{"formula": "alpha-quartz SiO2", "case": "interstitial F, charge 0, spin 1/2, about C1 symmetry, nucleus: F with 1 Si at 1.62 Å, part of the defect, 3.64 Å from the atom with the most spin", "xc": "r2SCAN on HSE06 geometries", "net spin on the atom (in its Voronoi cell) [electrons]": 0.007}
{"formula": "4H-SiC", "sg": "P6_3mc, No. 186", "case": "C-site N paired with interstitial O, 4H polytype, charge 0, spin 1/2, on the quasi-cubic site of C, about Cs symmetry, nucleus: Si with 4 C at 1.88 to 1.89 Å, 2.71 Å from the atom with the most spin, mean of 2 alike", "xc": "DD-PBE0 on HSE06 geometries", "remark": "this charge is never the stable one", "net spin on the atom (in its Voronoi cell) [electrons]": 0.043}
{"formula": "diamond cubic Si", "sg": "Fd-3m", "case": "vacancy of Si next to interstitial Li, charge +1, spin 1, about Cs symmetry, nucleus: Si with 4 Si at 2.35 to 2.36 Å, 3.65 Å from the atom with the most spin, mean of 2 alike", "xc": "DD-PBE0 on HSE06 geometries", "net spin on the atom (in its Voronoi cell) [electrons]": 0.032}
{"formula": "wurtzite ZnO", "case": "O-site Se, charge +1, spin 1/2, about C1 symmetry, nucleus: Se with 4 Zn at 2.38 to 2.49 Å, part of the defect and with the most spin", "xc": "HSE06", "net spin on the atom (in its Voronoi cell) [electrons]": 0.532, "net s spin on the atom (in its PAW sphere) [electrons]": 0.005, "net p spin on the atom (in its PAW sphere) [electrons]": 0.369}
{"formula": "rutile SnO2", "sg": "P4_2/mnm, No. 136", "case": "Sn-site Ti, charge +1, spin 1/2, about C2v symmetry, nucleus: Sn with 6 O at 2.05 to 2.10 Å, 4.76 Å from the atom with the most spin", "xc": "PBEsol on HSE06 geometries", "net spin on the atom (in its Voronoi cell) [electrons]": -0.001}
{"formula": "monoclinic ZnGaInO4", "sg": "P2/m, No. 10", "case": "In-site Hf paired with a Ga monovacancy, Ga and Zn ordered in rows, charge -1, spin 1/2, on the In site with 6 O at a mean 2.19 Å, about C1 symmetry, nucleus: Hf with 7 O at 1.97 to 2.41 Å, part of the defect, 4.5 Å from the atom with the most spin", "xc": "HSE06", "net spin on the atom (in its Voronoi cell) [electrons]": 0.000}
{"formula": "monoclinic ZrO2", "sg": "P21/c", "case": "F on O's site, charge 0, spin 1/2, on the O site with 3 Zr at a mean 2.09 Å, about C1 symmetry, nucleus: Zr with 7 O at 2.03 to 2.29 Å, 3.95 Å from the atom with the most spin", "xc": "DD-PBE0 on HSE06 geometries", "net spin on the atom (in its Voronoi cell) [electrons]": 0.026}
{"formula": "zinc-blende GaAs", "case": "Ga monovacancy, charge 0, spin 3/2, about C3v symmetry, nucleus: As with 3 Ga at 2.45 to 2.46 Å, 3.85 Å from the atom with the most spin, mean of 3 alike", "xc": "HSE06", "net spin on the atom (in its Voronoi cell) [electrons]": 0.416, "net s spin on the atom (in its PAW sphere) [electrons]": 0.021, "net p spin on the atom (in its PAW sphere) [electrons]": 0.209}